Computed values

According to DFT (r2SCAN), a (331) slab of CoFeMnSi (space group F-43m) has a surface energy of 2.41 J/m2.